Simulation summary

formula; space group; system; functional; remark; net spin moment of the cell [μB]; largest spin moment on one atom [μB]
AlGaN2; R-3m; neutral Ga vacancy, 28-atom cell; WC; doubtful: the moment doesn't fit the electron count, so bands are partly filled on this k-mesh; 0.584; 0.036
ZrSeF2; P4/mmm; substitutional Nb on the Zr site (NbZr), 1 in 8; PBE+U; -; 1; 0.819